DFT results

1. Ge dangling bond bonded to two Si atoms and one Ge atom near the interface between SiO$_2$ and fully relaxed Si$_{0.5}$Ge$_{0.5}$(001), 1.4 Å into the Si0.5Ge0.5 from interface 1, total charge 0, reaction: Ge• + HF → Ge-F + H: r2SCAN+rVV10 (remark: one path at one site in one model; not checked against measurements) E(separated products) − E(separated reactants) 1.20 eV
2. Ga dangling bond with two As and one O back-bond near the Al$_2$O$_3$/cation-terminated In$_{0.5}$Ga$_{0.5}$As(001) interface, 0.5 Å into the In0.5Ga0.5As from interface 2, the lower cation-terminated (001) face of In0.5Ga0.5As against Al2O3, total charge 0, reaction: Ga• + HCl → Ga-Cl + H: r²SCAN (remark: one path at one site in one model; the dangling bond's spin starts on another atom; not checked against measurements) E(separated products) − E(separated reactants) 0.54 eV